First-principles data

| Formula | System | Method | Remark | Activation energy from the adsorbed state [eV] | ΔE_TS (vs. separated reactants) [eV] | Reverse activation energy relative to the adsorbed products [eV] | Overall barrier for reaction and desorption, taken as the largest uphill energy difference from any earlier to any later state [eV] |
|---|---|---|---|---|---|---|---|
| (101)-oriented alpha-cristobalite SiO₂ with a silanol number of 4.9 OH/nm2 (all single silanols) | reaction O-WF5* + HCOOH → O-WF4(O2CH)* + HF (co-reactant's ligand exchange; following O-H* + WF6 → O-WF5* + HF; the grafted W is bonded to one O of the surface), 1.63 nm² supercell | r2SCAN+rVV10 | this method missed its lab check on barriers; a higher saddle may lie on the way | 1.06 | 0.22 | 0.40 | 1.24 |